{"compound": "Nb₂WTiO₈ (100)", "space_group": "Cmmm", "system": "10.2 Å film", "method": "PET-MAD-S 1.6 (machine-learned potential)", "specific surface energy [J m-2]": 1.12}
{"compound": "SrCuGaSi₂ (100)", "space_group": "I4̄m2", "system": "8.5 Å film", "method": "r2SCAN+SOC", "remark": "doubtful: it includes the strain energy of another functional's geometry", "specific surface energy [J m-2]": 0.83}
{"compound": "Hf₆ZnSn₂ (101̄0)", "space_group": "P6̄2m", "system": "19.8 Å film", "method": "HSE", "remark": "doubtful: it includes the strain energy of another functional's geometry", "specific surface energy [J m-2]": 1.98}
{"compound": "Ir₆CoGa₅ (001)", "space_group": "Immm", "system": "19.1 Å film", "method": "HSE", "remark": "doubtful: it includes the strain energy of another functional's geometry", "specific surface energy [J m-2]": 1.78}